Simulation summary

Formula & Symmetry & Case & Functional & Remark & Result \\
\hline
fcc Al(111) roughened by a compact island of about half a monolayer of its own atoms & - & surface unit cell of area 111 Å² & LAK + Boltzmann transport & the same calculation in r2SCAN missed its lab check & 1 − p, with p the Fuchs specularity parameter (0 for specular reflection) 0.947; thickness-normalized surface resistivity contribution, Δρ·t per surface, thick film 9.16 μΩ cm nm \\
methylated amorphous SiO2 (a model of SiOCH), with 2.8 Si-CH3 and 1.4 OH per nm² & - & Ge2H6 adsorbed, 1.45 nm² cell & transition-state theory on HSE06-D3(BJ)//r2SCAN+rVV10 & not checked against measurements; one patch of a glass that a learned potential made; the slab may have a lower form & Arrhenius activation energy of molecular desorption at 250 °C 0.49 eV; log10[k_des,mol (s⁻¹)] at 150 °C 9.9; log10[k_des,mol (s⁻¹)] at 250 °C 11.0; log10[k_des,mol (s⁻¹)] at 350 °C 11.8; log10[k_des,mol (s⁻¹)] at 450 °C 12.3 \\
clean (100) surface of TiN & - & reaction [C4H7O]* + Ru(dmbd)(CO)3 → [C4H7O]Ru(dmbd)(CO)2* + CO (Ru(dmbd)(CO)3 = tricarbonyl(2,3-dimethylbutadiene)ruthenium) at a full inhibitor layer of butanal (bound by butanal → C4H7O* + ½ H2; 5.6 per nm²), supercell area of 1.78 nm² & r2SCAN+rVV10 & a spectator ligand has slipped on or left its metal & TS bond length of the reacting Ru–O pair 2.37 Å; TS bond length of the reacting Ru–C pair 3.16 Å \\
amorphous organosilica (SiCOH) with a quarter of its siloxane linkages replaced by Si-CH2-Si (represented by Si32C16O48H32) & - & reaction Si-C + H2 → Si-H + H-C of one molecule with one Si-C bond, after the molecule has cleaved one typical 1.86 Å bond between the attacked Si center with 2 O and 2 C ligands and a leaving C connected to 2 H and 2 Si at 107, 110 and 115 degrees to that bond & r2SCAN+rVV10 & the glass is a bond-switching model & QTAIM charge of the attacked Si center 3.03 e; Bader effective charge of the departing C atom -0.70 e; QTAIM charge of the molecule's attacking H atom -0.67 e; partial charge (Bader) on the transferred H 0.01 e \\
vitreous AlN & - & one Ne atom, at one supercell's bottleneck, ringed by 5 Al and 5 N atoms and centred 1.32 Å from the nearest atom of the empty host, with a closest Ne–N contact of 2.22 Å & r2SCAN+rVV10 & a learned potential made the glass; bonds of the glass change & jump distance 2.4 Å; maximum net displacement of a glass atom in the jump over the barrier 0.9 Å; Em of that single hop from its higher-energy site (coarser settings) 0.37 eV; migration energy Em for that individual jump from its deeper side, computed with coarser settings 1.00 eV \\
ZrO2(001) (monoclinic, hydroxylated, bridging OH at 7.5 nm⁻²) & - & O atom (in ClMoO2; bonded to Mo, and to Zr of the surface) of the adsorbed product of the step O-H* + MoO2Cl2 → O-MoO2Cl* + HCl, adsorption density 0.93 nm⁻² & PBEsol ΔSCF on r2SCAN+rVV10 geometries & its lab check passed, but had no case like this; the product may have lower forms & O 1s BE (vs. E_vac of the adsorbate-free surface, one-point calibration to experiment) 535.91 eV; XPS chemical shift of O 1s from the substrate component 0.78 eV \\
pristine C54 TiSi2(001) & - & surface Ti atom (bonded to 2 H and 8 Si; level with the adsorbate-free surface's top heavy atom) beside intact adsorbed H2, adsorption density 0.64 nm⁻² & RPBE ΔSCF on r2SCAN+rVV10 geometries & its lab check passed, but had no case like this; the thin slab distorts; the surface is metastable, as it has a lower form; its calibration, in a metal, may not carry over & titanium 2p3/2 electron binding energy below the Fermi level after calibration against a single experimental peak 453.74 eV \\
surface reaction cyclo[CH2CH2CHCHCH](ads) → CpH(ads) + H(ads) on RuAl(100) with Al termination & - & - & harmonic transition-state theory on rev-vdW-DF2 & this method missed its lab check on barriers & log10 kf(200 °C) in s⁻¹ 2.2; log10 kf(300 °C) in s⁻¹ 4.1; log10 kf(400 °C) in s⁻¹ 5.4; log10 of the reverse rate constant in s⁻¹ at 300 °C, per site at unit coverages 4.3 \\
Ca-doped polar orthorhombic Hf0.5Zr0.5O2 (Pca2₁) with Ca on 9.38% of cation sites and charge-compensating vacancies on 4.69% of O sites & - & unstressed, a single quasi-random Zr15Hf14Ca3O61 supercell, uniform P reversal in which polar and spacer layers trade places & r2SCAN+rVV10 & a more distorted form of the stress-free polar phase is lower; includes an atom's hop to another site & transition-state cell volume normalised by the number of cation sites 33.84 Å3; computed band gap Eg (at the transition state) 4.34 eV \\
aqueous reaction of water with the SiGe model cluster Ge(OH)3-SiH3 that breaks the Ge–Si bond & - & neat H₂O, associative path, 3 added explicit H₂O & r2SCAN-D4/SMD//B3LYP-D4 & this method missed its lab check; ωB97M-V's barriers for Ge and SiGe are far above those from measured etch rates & activation free energy at 25 °C (largest rise from the reactants or any earlier minimum) 159.8 kJ/mol; lg(k/s⁻¹) per bond from Eyring theory in pure H2O at 25 °C -15.2 \\
Ag & Fm-3m, No. 225 & substitutional vanadium & DFT (r2SCAN) & - & relaxation volume in a 216-site supercell -0.6 Å3; minimum interatomic distance between the defect atom and Ag 2.89 Å; Bader charge on the V point-defect atom 0.94 e; μ_V of the defect atom (local, > 0 if aligned with the cell moment) 2.92 Bohr magnetons \\
Mo (110), bare & - & (cyclopentadienyl)indium adsorbed, supercell area of 1.12 nm² & r2SCAN+rVV10 & the adsorbed molecule has a nearly broken bond & shift in the slab cell's dipole moment caused by adsorption (positive end towards vacuum counted as positive) 0.47 e Å; change in work function upon adsorption -0.81 eV; ZPE correction to the adsorption energy -0.09 eV; molar entropy of adsorption (harmonic) at 250 °C and 1 bar -175 J/(mol K) \\